| formula | space group | functional | transverse speed of sound in a polycrystal [km/s] | elastic Debye temperature [K] |
|---|---|---|---|---|
| Sr2Ag2MnO2Se2 | #139 | PBEsol | 2.331 | 296.9 |
| SrCuTeO6 | #163 | SevenNet-l3i5 (machine-learned potential) | 2.704 | 373.7 |